Simulation summary

zinc silicate-II by r²SCAN -> formation energy -2.25 eV/atom [measured: Zn2SiO4 (R-3): formation enthalpy -1636.7 kJ/mol (298 K)]
V2Os7C in R3m by r²SCAN -> formation energy -0.17 eV/atom
Ra2Ba4Er3Pa3O18 in C2/m, #12 by r²SCAN -> formation energy -3.65 eV/atom
In4S3 in Pnnm, #58 by HSE -> formation energy -0.51 eV/atom
ZnO in P42/mnm by r²SCAN+rVV10 -> formation energy -1.63 eV/atom [measured: ZnO (P63mc): formation enthalpy -348.28 kJ/mol, or -1.8048 eV/atom (298.15 K)]
InGaPb2 in P2/c, #13 by r²SCAN -> formation energy 0.04 eV/atom
Ca2AgNi2V3O12 in P21/c, #14 by r²SCAN+U -> formation energy -2.29 eV/atom
Ag4Bi2O5 in Pnna by r²SCAN+rVV10 -> formation energy -0.45 eV/atom